DFT results

Compound & Symmetry & System & Theory & Remark & Result \\
\hline
amorphous 1:1:2 indium-gallium-zinc oxide & - & Ga atom (bonded to 4 O; 3.92 Å from the defect) at an O vacancy with one H 3.7 Å away (charge -1; as H on metal; the missing O was bonded to 2 Ga and 1 Zn; the metals nearest to the vacant site are Zn at 1.4 Å, In at 1.9 Å, Zn at 2.3 Å, Ga at 3.0 Å and Zn at 3.3 Å) & HSE06 on r²SCAN geometries & such values missed their lab check; a learned potential made the glass; metals trap two of the electrons, and in HSE06 such forms are almost never as stable as charge +1 & quadrupole coupling C_Q of ⁷¹Ga 16.5 MHz \\
ZrSiO4 & I41/amd & C on Si's site & r2SCAN meta-GGA & - & Bader charge of the C atom (defect charge +2) 2.36 e; Bader charge of the C atom (defect charge 0) 2.07 e \\
pristine am-Al2O3 surface & - & C atom (bonded to H and 2 C; C-C 1.38 to 1.39 Å; one of 2 alike) of intact adsorbed pyridine, surface coverage 0.90 nm⁻² & r²SCAN ΔSCF on r²SCAN+rVV10 geometries & one small patch, and a learned potential made the glass; a bond of the surface opens; less sure, as electrons probably drifted into a level that the hole pulls down & core-level C 1s binding energy (from the vacuum level of the adsorbate-free surface, calibrated to one measured line) 292.01 eV \\
monoclinic Al3 N4 Y1 & Cm, no. 8 & Br_N defect, ordered compound, not a random alloy, Wyckoff site 2a, 4 × Al at d_avg = 2.02 Å, Δμi = 0 for every element i (relative to the pure element) & HSE06 hybrid DFT & a lower state may be missing; not converged with the cell's size; not checked against measurements & formation energy with Fermi level in mid gap -0.02 eV; most stable charge with Fermi level in mid gap 2 e; formation energy with Fermi level at valence band top (charge +2) -3.75 eV; formation energy with Fermi level at valence band top (charge 0) 3.21 eV \\